Simulation summary

According to r2SCAN + Landauer transport, S at the Σ5 symmetric tilt GB in bcc Mo with boundary plane (310) and tilt axis [001] (interstitial impurity, 6.37 impurity atoms per nm²) (remark: this method missed its lab check on pure metals' clean boundaries; the solute changed the boundary's structure; may not be converged) has a ΔRA relative to the clean boundary of 0.754 fΩ m², a specific resistance of 1.42 fΩ m², a ⟨R⟩, average electron reflection probability of 63.6 % and an areal Landauer conductance of 0.4472 ×10¹⁵ S/m². According to LAK + Landauer transport, Ti at the (10-11)[1-210] symmetric tilt grain boundary in hcp Ru (substituting for Ru, 1.52 solute atoms per nm²) (remark: the same calculation in r2SCAN missed its lab check on pure metals' clean boundaries; may not be converged) has a ΔRA relative to the clean boundary of 0.101 fΩ m², a specific resistance of 0.389 fΩ m², a ⟨R⟩, average electron reflection probability of 38.8 % and an areal Landauer conductance of 0.9976 ×10¹⁵ S/m². According to PBEsol + Landauer transport, Cu at the Σ5 [001] symmetric tilt grain boundary with (210) boundary plane in fcc Rh (solute in place of Rh, solute density per area 3.1 nm⁻²) (remark: the same calculation in r2SCAN missed its lab check on pure metals' clean boundaries; may not be converged) has a ΔRA relative to the clean boundary of 0.132 fΩ m², a specific resistance of 0.450 fΩ m², a ⟨R⟩, average electron reflection probability of 51.3 % and an areal Landauer conductance of 1.141 ×10¹⁵ S/m². According to PBEsol + Landauer transport, the H-decorated Σ13 [-111](431) symmetrical tilt boundary in fcc copper (interstitial impurity, 1.02 impurity atoms per nm²) (remark: the same calculation in r2SCAN missed its lab check on pure metals' clean boundaries; may not be converged) has a ΔRA relative to the clean boundary of 0.022 fΩ m², a specific resistance of 0.163 fΩ m², a ⟨R⟩, average electron reflection probability of 15.8 % and an areal Landauer conductance of 0.9743 ×10¹⁵ S/m². At the PBEsol + Landauer transport level, the C interstitial at the asymmetric Σ75 (3 -4 0)/(2 -11 10) GB (θ = 52.2°) in CsCl-structured RuAl (rank 65 among 125 sites, lowest MLIP energy first, solute density 0.75 nm⁻²) (remark: the same calculation in r2SCAN missed its lab check on pure metals' clean boundaries) shows a ΔRA relative to the clean boundary of 0.085 fΩ m², a specific resistance of 1.36 fΩ m², an average electron reflection coefficient, incident from the (3 -4 0) grain of 65.0 %, an average electron reflection coefficient, incident from the (2 -11 10) grain of 65.1 % and an areal Landauer conductance of 0.4769 ×10¹⁵ S/m². According to PBEsol + SOC + Landauer transport, C at the Σ11 (113)[1-10] STGB in fcc Ir (interstitial impurity, 8.16 impurity atoms per nm²) (remark: the same calculation in r2SCAN missed its lab check on pure metals' clean boundaries) has a ΔRA relative to the clean boundary of 0.363 fΩ m², a specific resistance of 0.694 fΩ m², a ⟨R⟩, average electron reflection probability of 57.4 % and an areal Landauer conductance of 0.8269 ×10¹⁵ S/m².